Simulation summary

formula & method & remark & result \\
\hline
a vacancy of Hf beside a vacancy of S in free-standing monolayer 1T-HfS2 & rev-vdW-DF2 & - & preferred charge state when the Fermi level lies at the middle of the band gap 0.00 e \\
Ti substituting for Mo in free-standing monolayer 2H-MoSe$_2$ & r²SCAN+rVV10 & - & preferred charge state when the Fermi level lies at the middle of the band gap -1 e \\
in-layer Se interstitial defect in free-standing ML 2H-WSe$_2$ & r²SCAN+rVV10 & - & preferred charge state when the Fermi level lies at the middle of the band gap 0.00 e \\
Bi on Te's site in free-standing monolayer 2H-MoTe2 & HSE & - & preferred charge state when the Fermi level lies at the middle of the band gap -1 e; stable charge state, max. 0.00 e; most negative thermodynamically stable charge -1 e \\
Nb_W+V_S defect complex in free-standing 2H-WS$_2$ single layer & HSE & - & preferred charge state when the Fermi level lies at the middle of the band gap -1 e; stable charge state, max. 0.00 e; most negative thermodynamically stable charge -1 e \\
freestanding 2H-phase MoS$_2$ monolayer with one Mo atom replaced by Re under 2% in-plane biaxial compression & rev-vdW-DF2 & - & preferred charge state when the Fermi level lies at the middle of the band gap 1 e \\
tin atom replacing silicon in a free-standing WSi$_2$N$_4$ monolayer & dielectric-dependent range-separated hybrid r²SCAN & - & preferred charge state when the Fermi level lies at the middle of the band gap -1 e; stable charge state, max. 0.00 e; most negative thermodynamically stable charge -2 e \\
single Sn atom adsorbed on a suspended h-BN monolayer & HSE & - & preferred charge state when the Fermi level lies at the middle of the band gap 0.00 e; stable charge state, max. 1 e; most negative thermodynamically stable charge -1 e \\
free-standing puckered SnS ML with Cl at one S site & rev-vdW-DF2 & - & preferred charge state when the Fermi level lies at the middle of the band gap 1 e \\
1T-HfSe$_2$ (monolayer, free-standing), defect: O adatom & dielectric-dependent range-separated hybrid r²SCAN & - & preferred charge state when the Fermi level lies at the middle of the band gap 0.00 e; stable charge state, max. 0.00 e; most negative thermodynamically stable charge -2 e \\
vacancy of As beside a vacancy of As in free-standing monolayer arsenene (buckled honeycomb) & dielectric-dependent range-separated hybrid r²SCAN & a charge is only barely stable & preferred charge state when the Fermi level lies at the middle of the band gap 0.00 e; stable charge state, max. 1 e; most negative thermodynamically stable charge -1 e \\
S monovacancy in free-standing puckered GeS monolayer & rev-vdW-DF2 & - & preferred charge state when the Fermi level lies at the middle of the band gap 0.00 e \\